Q: What does DFT (r2SCAN) give for Ag2Cu15La2 (space group R-3m, no. 166)?
A: The ωp is 3.60 eV, the vF,rms is 3.67 ×10⁵ m/s, the ρ0λ product is 15.6 ×10⁻¹⁶ Ω m², the minimum plasma frequency is 3.18 eV, the plasma frequency along the direction where it is highest is 4.32 eV and the product of bulk resistivity and mean free path (ρ0λ) along the optimal axis is 11.4 ×10⁻¹⁶ Ω m².

Task: estimate the DFT (r2SCAN) result for LaPtAl4 (space group Cmcm).
Answer: ωp 4.26 eV, vF,rms 6.37 ×10⁵ m/s, ρ0λ product 18.7 ×10⁻¹⁶ Ω m², minimum plasma frequency 2.99 eV, plasma frequency along the direction where it is highest 4.77 eV and product of bulk resistivity and mean free path (ρ0λ) along the optimal axis 14.2 ×10⁻¹⁶ Ω m²